formula  space group  case  functional  remark  result
an interstitial N2 molecule in amorphous In-Ga-Zn oxide (In:Ga:Zn = 1:2:1)  -  at a site beside a void where it rests at charge 0 as an N2 molecule, with N bonded to no metal, and N bonded to no metal, Fermi level at the conduction band minimum, against N2 gas  HISS  a learned potential made the glass; not checked against measurements; without dispersion; one site in one model  formation energy (charge 0) 0.75 eV
surface-bound SiH₂CH₂CHCH₂ on silicon-terminated NiSi₂(111)  -  -  RPBE//rev-vdW-DF2  the same calculation in rev-vdW-DF2 missed its lab check  formation energy (against CH4(g), SiH4(g) and H2(g)) 2.92 eV
interstitial O near the interface of amorphous Al2O3 on amorphous InGaZn4O7  -  1.4 Å into the amorphous Al2O3 from interface 2, bonded to 2 Al + 1 In at charge +1, bonded to 2 Al + 1 In at charge -2, Fermi level at the VBM of amorphous InGaZn4O7, against O2 molecules  HSE06 hybrid DFT  one site in one model; the defect moves or rebonds away from this site; its depth differs with its charge; not checked against measurements  formation energy (charge -1) 3.07 eV; formation energy (charge -2) 4.21 eV
interstitial oxygen in amorphous indium gallium zinc oxide (In:Ga:Zn = 4:1:1)  -  site that forms a peroxide in charge state 0, with O–In bond lengths of 2.10 and 2.37 Å for one O and 2.23 and 2.28 Å for the other, EF at the CBM, referenced to ½O₂  HSE06 (relaxed in HSE06)  a learned potential made the glass; not checked against measurements, and a related check on crystals missed; one site in one model; a lower form of another sort isn't counted  formation energy (charge -1) 0.13 eV
cyclo[C(CH₂CH₃)(SiH₂)CHCHCHCH] adsorbate on CsCl-type RuSi(110), Ru/Si-terminated  -  -  optB88-vdW//rev-vdW-DF2  the same calculation in rev-vdW-DF2 missed its lab check  formation energy (against CH4(g), SiH4(g) and H2(g)) 5.16 eV
surface-bound SiI₂N(CH₃)₂ on silicon-terminated NbSi₂(101̄2)  -  -  r²SCAN+rVV10//rev-vdW-DF2  the same calculation in rev-vdW-DF2 missed its lab check; some starts fell apart, so it may be short-lived  formation energy (against CH4(g), NH3(g), SiH4(g), HI(g) and H2(g)) -1.59 eV
atomic O adsorbed on Ru(0001) precovered with 1.3 PhEt per nm²  -  1.59 nm² cell, PhEt: ethylbenzene  r²SCAN+rVV10//rev-vdW-DF2  the same calculation in rev-vdW-DF2 missed its lab check on clean surfaces  formation energy (against H2O(g) and H2(g)) -0.74 eV
WSi₂  No. 139  neutral tungsten-site vacancy (V_{W}), rich conditions defined by equilibrium with the elemental solids or by vacancy formation energies falling to zero, other intermetallic or compound phases disregarded  r2SCAN meta-GGA  not checked against measurements; may not be converged with the cell's size  formation energy (W-rich) 3.25 eV; formation energy (Si-rich) 2.31 eV
interstitial O in amorphous In-Ga-Zn oxide (In:Ga:Zn = 1:1:2)  -  at a site where it rests at charge 0 as a peroxide ion, with O bonded to Ga at 1.97 Å, Ga at 2.05 Å, and O bonded to Ga at 1.92 Å, Zn at 1.95 Å, Fermi level at the conduction band minimum, against ½O2  HSE06 hybrid DFT  a learned potential made the glass; not checked against measurements, and a related check on crystals missed; one site in one model  formation energy (charge 0) 0.79 eV
Mo(NH₃)(CO)₄ on Mo/N-terminated β-Mo₂N(001)  -  -  r²SCAN+rVV10//rev-vdW-DF2  the same calculation in rev-vdW-DF2 missed its lab check  formation energy (against Mo(s), CH4(g), H2O(g), NH3(g) and H2(g)) 4.04 eV
Ir(cyclo[C(CHCH₃)CHCHCHCH]) adspecies on the (211) surface of iridium  -  -  optB88-vdW//rev-vdW-DF2  the same calculation in rev-vdW-DF2 missed its lab check  formation energy (against Ir(s), CH4(g) and H2(g)) 4.55 eV
SiH₂(ads) on TiSi₂(021) (C49 structure, Si termination, a < c < b)  -  -  r²SCAN+rVV10//rev-vdW-DF2  the same calculation in rev-vdW-DF2 missed its lab check  formation energy (against SiH4(g) and H2(g)) -0.70 eV